ordered Zr₀.₅Ti₀.₅O₂ (100) surface (Pmn2₁), 3.9 Å thin film
functional: PBE
mean distance to the nearest neighbour: 1.848 Å
distance between the film's outermost nuclei: 2.472 Å
shortest distance between two atoms: 1.820 Å

Sc₂AlN₃ (001) surface (I4/mmm), 6.5 Å thin film
functional: r²SCAN+rVV10
electron affinity: 1.95 eV

monoclinic HfO₂ (010) surface, 7.7 Å thin film
functional: PBEsol
ionization energy: 3.72 eV

AgLiS (I4/mmm)
functional: PBE
formation energy: -0.69 eV per atom

VAlO₄ (100) surface (I-4m2), 3.7 Å thin film
functional: LDA
electron affinity: 5.38 eV

AlGa₂NAs₂ (010) surface (Imm2), 3.8 Å thin film
functional: HSE06
electron affinity: 3.45 eV

rhombohedral TaBiBa₂O₆, Hf at the Bi position, substitution level 1/4
functional: PET-OMat-S (machine-learned potential)
substitution energy: -6.01 eV

wurtzite MgTe (P63mc), neutral Te vacancy, 36-atom cell, Te-rich
functional: PBE
formation energy: 3.61 eV

ZnAgCa₂ (010) surface (Amm2), 8.1 Å thin film
functional: PBE
density of states within about 0.2 eV of the Fermi level: 0.694 states/eV per atom

GeO₂ (001) surface (I4₁/amd), 6.8 Å thin film
functional: PBEsol
mean distance to the nearest neighbour: 1.893 Å
distance between the film's outermost nuclei: 5.540 Å
shortest distance between two atoms: 1.869 Å

ordered Ge₀.₂₅Si₀.₇₅ (P1), neutral H in an interstitial position, supercell of 24 atoms
functional: PBEsol
largest shift of a host atom: 0.456 Å

Be2GaTi3 (P-3m1), neutral Ga-on-Be antisite, 36-atom cell, from the pure elements
functional: PBE
remark: doubtful: it includes the strain energy of another functional's geometry
formation energy: -0.34 eV

NiCo₂Si₆ (101) surface (I4/mmm), 14.8 Å thin film
functional: PBE
work function: 4.88 eV

Ti6CN5 (P-1), O substituting for N (site 1 of 3), 1 in 10
functional: r2SCAN
substitution energy: -1.63 eV

CdI2-type NiO₂, atomically thin sheet, 1 monolayer
functional: HSE03
ionization energy: 9.63 eV

GeSSe (P3m1)
functional: PBE+D3(BJ)
shear modulus (Hill average): 23.98 GPa
Young's modulus (Hill average): 60.10 GPa
elastic constant C11: 134.5 GPa
elastic constant C12: 42.67 GPa
elastic constant C13: 15.44 GPa
elastic constant C33: 35.29 GPa

chalcopyrite ZnSiP₂ (110) surface, 9.6 Å thin film
functional: PW91
ionization energy: 5.63 eV

Sc₂O₃ (0001) surface (R-3c), 4.8 Å thin film
functional: MACE-MPA-0 (machine-learned potential)
surface energy: 1.34 J/m²

GeSiO4 (C2221)
functional: SevenNet-l3i5 (machine-learned potential)
formation energy: -2.19 eV per atom

tetragonal rutile SnO₂ (101) surface, 10.8 Å thin film
functional: HSE06@PBE
ionization energy: 8.58 eV
observed: SnO2 (P42/mnm): ionisation energy = 8.6 eV

MoSTe (P-3m1), atomically thin sheet, 1 monolayer
functional: LDA
remark: doubtful
electron affinity: 3.53 eV

CoCuAl (I4mm)
functional: LDA
remark: doubtful: it includes the strain energy of another functional's geometry
formation energy: -0.25 eV per atom

TaMnAl10 (P312), neutral Al vacancy (site 4 of 5), 36-atom cell
functional: PBE
density of states within about 0.4 eV of the Fermi level: 0.367 states/eV per atom

MoP₂ (C2/m)
functional: PBEsol
mean distance from P to its 6 nearest neighbours: 2.512 Å